borosilicate glass with 4 B per 15 Si and one extra W atom, charge 0, mean over cells' lowest sites by r2SCAN meta-GGA (remark: the glass is a bond-switching model) -> Bader effective charge of W, positive for electron loss 1.42 e, total spin moment of the cell 1 μ_B
RhAl [Pm-3m], in tension along [100], other stresses relaxed by r2SCAN meta-GGA (remark: past the first instability in r2SCAN) -> strain perpendicular to both the pulling direction and [010] at 27.5% axial extension -7.5 %, strain perpendicular to both the pulling direction and [010] at 30% axial extension -8.0 %, strain perpendicular to both the pulling direction and [010] at 32.5% axial extension -8.5 %, strain perpendicular to both the pulling direction and [010] at 35% axial extension -8.8 %, strain perpendicular to both the pulling direction and [010] at 37.5% axial extension -9.2 %, strain perpendicular to both the pulling direction and [010] at 40% axial extension -9.5 %
HfO2, recoiling Hf atom, monoclinic baddeleyite structure, axes a < b < c, β = 99°, bonded to 7 O, 192-atom cell at 0 K, kicked along [-0.66 0.46 -1], 10° from pointing at a bonded neighbour, on a line that passes 0.4 Å from the O atom 2.2 Å ahead, one trajectory after a recoil of 61.6 eV by r2SCAN molecular dynamics -> kinetic energy of the primary knock-on atom at 8.2 fs 54.80 eV, kinetic energy of the primary knock-on atom at 12.43 fs 44.32 eV, kinetic energy of the primary knock-on atom at 18.92 fs 33.04 eV, kinetic energy of the primary knock-on atom at 28.21 fs 25.53 eV, kinetic energy of the primary knock-on atom at 42.82 fs 17.20 eV, kinetic energy of the primary knock-on atom at 61.91 fs 8.70 eV
a-In–Ga–Zn–O with cation ratio In:Ga:Zn = 2:3:1, In atom (bonded to 5 O at 2.03 to 2.24 Å), defect-free, quenched sample 4 by r2SCAN meta-GGA (remark: such values missed their lab check, which had only other elements; a learned potential made the glass; the sign means little, as η is near 1) -> ¹¹⁵In C_Q -310 MHz, quadrupole asymmetry parameter η 0.93
cyclo[C(O)CCHCHCCCH2CH2](ads) on Ir(100) by r2SCAN+rVV10//rev-vdW-DF2 (remark: the same calculation in rev-vdW-DF2 missed its lab check) -> energy of formation from H2O(g), CH4(g) and H2(g) 7.82 eV
(101) face of α-cristobalite (SiO2) bearing 4.9 single silanols (≡Si–OH) per square nanometre, reaction O-AlMe(OiPr)* + NH2 → O-AlMe(OCMe2)* + NH3 (hydrogen abstraction by a radical; following O-H* + AlMe2(OiPr) → O-AlMe(OiPr)* + CH4; the grafted Al is bonded to one O and one OH of the surface), 1.63 nm² cell by r2SCAN+rVV10 -> slab HOMO energy vs. vacuum before reaction -6.75 eV, slab ε_LUMO referenced to the vacuum level (before reaction) -1.47 eV
amorphous InGaZnO4 with 6.9 OH per nm², band of the O-H stretch of OH bonded to Ga and In (one mode per cell) at the reacting site before the step O-SiH2(NEt2)* + H2O → O-SiH2(OH)* + HNEt2 (earlier: SiH2(NEt2)2 binds at O-H and loses NEt2 as HNEt2), 1.2 nm² cell by r2SCAN+rVV10 (remark: such values missed their lab check in r2SCAN+rVV10; one small patch, and a learned potential made the glass) -> band position (harmonic approximation) 3811 1/cm, anharmonic wavenumber ν̃_anh (Morse approximation) 3624 1/cm, harmonic wavenumber after deuteration (H → D) 2775 1/cm
corundum (Al2O3), complex formed by C incorporated on the Al sublattice and Si incorporated on the Al sublattice, charge 0, atom: Si with 6 O at 1.76 to 1.87 Å, part of the defect by PBEsol ΔSCF on r2SCAN geometries (remark: such values missed their lab check; the frozen core may make Si's shifts 10 to 20% too large) -> Si 2p BE shift referenced to the silicon-on-aluminum defect with charge +1 -0.91 eV
adlayer of Cp on Al-terminated D023-ZrAl3(110), 2.45 nm² cell by r2SCAN+rVV10//rev-vdW-DF2 (remark: not checked against measurements) -> ΔE_f per adsorbate at 3.7 nm^-2 vs. CH4(g) and H2(g), mean 5.95 eV, ΔE_f per adsorbate at 4.1 nm^-2 vs. CH4(g) and H2(g), mean 6.04 eV, ΔE_f per adsorbate at 4.5 nm^-2 vs. CH4(g) and H2(g), mean 6.21 eV, ΔE_f per adsorbate at 4.9 nm^-2 vs. CH4(g) and H2(g), mean 6.40 eV
4H-SiC [P63mc], complex formed by Ga incorporated on the Si sublattice and vanadium incorporated on the Si sublattice, 4H polytype, charge -1, spin 1/2, on the hexagonal site of Si and the quasi-cubic site of Si, about Cs symmetry, nucleus: Si with 4 C at 1.85 to 1.90 Å, 3.11 Å from the atom with the most spin, mean of 2 alike by DD-PBE0 on HSE06 geometries -> spin-up minus spin-down electron count in the atom's Voronoi cell 0.009 electrons
NbI5 on the Si-terminated (10-12) surface of NbSi2 precovered with 5.2 I/nm², 1.53 nm² cell by rev-vdW-DF2 (remark: it may split as it lands) -> net adsorbate charge (Bader partitioning of the electron density) -0.28 e, Δφ on adsorption 0.26 eV, highest harmonic wavenumber of the adsorbate 246 1/cm
bare Rh(111), reaction SiCl4 → SiCl3* + Cl* (dissociative adsorption), 0.99 nm² cell by r2SCAN+rVV10 (remark: r2SCAN+rVV10's magnetism here may be an artefact) -> change in activation energy on including ZPE, with the adsorbed state as the initial state -0.01 eV, ΔZPE of the transition state relative to the separated reactants -0.01 eV, zero-point energy correction to the adsorption energy before reaction 0.01 eV, zero-point vibrational energy (ZPVE) correction to the reaction energy of the product relative to the separated reactants -0.01 eV
gas-phase dissociation Ti(SiH3)(NMe2)3 → Ti(NMe2)3 + SiH3 by B2GP-PLYP-D3(BJ)//ωB97X-D3(BJ) (remark: not checked against measurements) -> dissociation energy at 0 K 2.71 eV
rutile GeO2, complex formed by As incorporated on the Ge sublattice and Si incorporated on the Ge sublattice, charge -1, atom: O with 1 Si at 1.74 Å, 1 Ge at 1.88 Å and 1 As at 2.05 Å, 1.7 Å from the defect by r2SCAN meta-GGA -> ground-state partial charge on oxygen from Bader analysis -1.40 e, shift in the QTAIM atomic charge of O from its value in the defect-free crystal -0.11 e
HF-induced Hf–O bond scission in Hf(OH)3-OSi(OH)3 (a cluster representing hafnium silicate) in water, 3 further explicit waters, etchant at 1 mol/L, a path on which the metal first binds the new group by ωB97M-V/SMD//B3LYP-D4 (remark: this method missed its lab check; includes the metal's uptake of water; the metal may hold too few waters; forms with a further bridge, which can be much lower, were left out) -> first transition-state free energy referenced to the reactants at infinite separation (hafnium–fluorine bond formation, 25 °C) -24.6 kJ mol⁻¹, Gibbs free energy of TS3 (Hf-O bond cleavage) relative to the separated reactants at 25 °C -32.6 kJ mol⁻¹
reaction Ni(CH2CHCH2)(Cp)* → Ni(Cp)* + CH2CHCH2* on Ni/Si-terminated NiSi(111) precovered with 3.5 CH3 per nm², 1.16 nm² cell by optB88-vdW//rev-vdW-DF2 (remark: the same calculation in rev-vdW-DF2 missed its lab check on clean surfaces' barriers; the layer rearranges into a higher form than its reference, and a lower one may exist; DFT didn't follow the whole path) -> forward activation barrier from the adsorbed reactant 0.44 eV, transition-state energy relative to the gas-phase reactant -0.89 eV
amorphous Ga-Zn mixed oxide with a molar Ga-to-Zn ratio of 5:1, Ga atom (bonded to 5 O; 3.40 Å from the defect) at an O vacancy holding two H (charge 0; as two H on metals; the missing O was bonded to 3 Ga; nearest metals Ga at 1.9 Å, Ga at 2.1 Å, Ga at 2.6 Å, Ga at 3.0 Å and Ga at 3.4 Å) by r2SCAN meta-GGA (remark: not checked against measurements; a learned potential made the glass; with the core hole its sign may differ) -> initial-state contribution to the Ga 1s binding energy shift from the average over Ga atoms in the defect-free film -0.78 eV, initial-state contribution to the Ga 1s binding energy shift, referenced to the same atom with no defect present 0.23 eV
gas-phase electron-impact dissociative ionization of GeF(hmds) to GeF⁺ + hmds, with 2 electrons outgoing, hmds: bis(trimethylsilyl)amido by B2GP-PLYP-D3(BJ)//ωB97X-D3(BJ) (remark: not checked against measurements) -> E_th (thermochemical, 0 K) 11.68 eV
ZrSiO4 [I41/amd], complex formed by N incorporated on the O sublattice and an O vacancy defect, charge 0, spin 1/2, about Cs symmetry, nucleus: Zr with 7 O at 2.06 to 2.24 Å, 3.76 Å from the atom with the most spin by HSE06 hybrid DFT (remark: this charge is never the stable one) -> e²qQ/h (⁹¹Zr) -51.1 MHz, η 0.14, spin-up minus spin-down electron count in the atom's Voronoi cell 0.118 electrons, spin-up minus spin-down s occupation in the atom's PAW sphere 0.008 electrons, atomic p spin population ρ_p (PAW sphere) 0.004 electrons, d contribution to the site's PAW-sphere spin magnetisation 0.037 electrons
atomic O adsorbed as a layer on the Al-terminated (100) face of RuAl, 9.8 O atoms/nm² by rev-vdW-DF2 (remark: this method missed its lab check on pure metals; the layer reconstructs the surface, and other reconstructions may be lower) -> mean adsorption energy per adsorbed O atom with respect to gaseous H2O minus H2, negative = exothermic -1.13 eV
amorphous In-Zn mixed oxide with a molar In-to-Zn ratio of 1:5, O atom (bonded to 1 In and 3 Zn; 3.21 Å from the defect) at an O vacancy (charge +2; the missing O was bonded to 4 Zn; nearest metals Zn at 1.7 Å, Zn at 2.4 Å, Zn at 2.7 Å, Zn at 2.9 Å and In at 3.1 Å) by r2SCAN meta-GGA (remark: not checked against measurements; a learned potential made the glass; includes a lasting rearrangement of the glass; without the cell's charged background, about 0.2 eV higher per unit of positive charge; with the core hole its sign may differ) -> initial-state contribution to the O 1s binding energy shift from the average over O atoms in the defect-free film 0.50 eV, initial-state contribution to the O 1s binding energy shift, referenced to the same atom with no defect present 0.24 eV
Al vacancy near the SiO2/polar-Al0.25Ga0.75N interfaces, 0.6 Å into the Al0.25Ga0.75N from interface 1, the metal face, (0001), of Al0.25Ga0.75N against SiO2, at a site bonded to 3 N + 1 O by HISS (remark: one site in one model; includes a wider rearrangement of the stack; a broken-symmetry spin state; the same calculation in HSE06 missed its lab check) -> effective correlation energy U (negative for negative-U behavior), charge state +1 -0.13 eV, effective correlation energy U (negative for negative-U behavior), charge state 0 -0.17 eV
amorphous In-Ga oxide (In:Ga = 1:5), Ga atom (bonded to 4 O at 1.82 to 1.95 Å), defect-free, quenched sample 4 by HSE06 on r2SCAN geometries (remark: such values missed their lab check; a learned potential made the glass) -> ⁷¹Ga C_Q 27.6 MHz
GaN, complex formed by B incorporated on the Ga sublattice and interstitial Ga, charge 0, Cs symmetry, local vibrational mode: the 2nd highest of 4, mostly of atoms other than the defect's B by RPBE at r2SCAN's lattice -> harmonic wavenumber ν̃ 766 1/cm
tetragonal SrTiO3 [I4/mcm], Tc on Ti's site, charge +2, spin 1/2, about C1 symmetry, nucleus: O with 1 Tc at 1.88 Å, 1 Ti at 2.10 Å and 2 Sr at 2.75 to 2.76 Å, 1.88 Å from the atom with the most spin by DD-PBE0 on HSE06 geometries (remark: some of the distortion may be the host's own; the sign means little, as η is near 1) -> ¹⁷O quadrupolar coupling constant C_Q -2.68 MHz
cubic SrTiO3 (Pm-3m) with Y on 3.7% of the Sr sites (6.2×10²⁰ cm⁻³), periodic array of neutral dopants, at the undoped r2SCAN lattice by r2SCAN meta-GGA (remark: not checked against measurements; forms that distort the whole host were lower) -> spin-orbit correction to the Fermi energy measured from the conduction band minimum of the undoped host with rigid bands at the same electron density 0.009 eV
gas-phase oxidative addition RhCp(CO) + GeH4 → RhH(GeH3)Cp(CO) by PBE0-D3(BJ)//ωB97X-D3(BJ) (remark: the same calculation in ωB97M-V missed its lab check on transition metals' reaction enthalpies) -> ΔH_rxn at 298 K -209.9 kJ mol⁻¹
HfZrO4 [Pc], Mg on Hf's site next to Ta on Hf's site, polar orthorhombic phase, Hf and Zr in alternate (001) planes, charge 0, spin 1/2, about C1 symmetry, nucleus: O with 1 Mg at 2.10 Å, 1 Hf at 2.27 Å and 1 Zr at 2.28 Å, with the most spin by r2SCAN on HSE06 geometries (remark: in a test radical the isotropic part was over 25% off the all-electron value) -> Fermi contact hyperfine coupling a_iso of ¹⁷O -96.5 MHz, axial component of the ¹⁷O hyperfine tensor, (A∥ − A_iso)/2 -120 MHz
0.5 ML O(3-fold hollow)/Mo(110)-(2×1), W atom (in Cl4W; bonded to 4 Cl, and to 2 O of the surface) of reacted WCl5 (split into Cl4W (on Mo and O) and Cl (on Mo)), coverage 0.89 per nm² by r2SCAN ΔSCF on r2SCAN+rVV10 geometries (remark: not checked against measurements; other products may be lower; about the mean of a spin-split line; may include a change of magnetic state; less sure for a transition metal in a compound) -> shift in W 4f7/2 core ionisation energy (binding energy plus adsorbate-free surface work function) relative to tungsten attached to 6 F in WF6 gas -8.04 eV, final-state (FS) term of the W 4f7/2 CLS (ref. W bound to 6 F in WF6 gas, adsorbate-free surface WF added) -4.58 eV
monoclinic ZrO2 [P21/c], Sr incorporated on the Zr sublattice, charge -1, spin 1/2, about C1 symmetry, nucleus: Zr with 7 O at 2.03 to 2.44 Å, 2.04 Å from the atom with the most spin by DD-PBE0 on HSE06 geometries (remark: this charge is never the stable one; the isotropic part lacks core polarization) -> axial hyperfine parameter b of ⁹¹Zr (defined by A∥ = a + 2b) 0.75 MHz
IrO2 [P42/mnm], Re migration by the vacancy mechanism, on Ir's site, paired with a vacancy of Ir, rich limits set by the pure elements or spontaneous vacancies, ignoring other compounds by PBEsol on r2SCAN geometries (remark: the same calculation in r2SCAN missed its lab check; a lower path may be missing; diffusion in real samples may be far faster) -> Ir-rich activation energy for diffusion via equilibrium vacancies 6.90 eV, O-rich activation energy for diffusion via equilibrium vacancies 4.25 eV
SrTiO3–CaTiO3 perovskite superlattice with (110) orientation, 3 and 1 cation planes in turn, stress-free, space group Pnc2, pseudocubic axes a ≤ b by PBEsol on r2SCAN+rVV10 geometries (remark: this method missed its lab check) -> ε_∞ along a 6.22, ε^∞_bb 6.22, cc component of the high-frequency dielectric tensor ε_∞ 5.92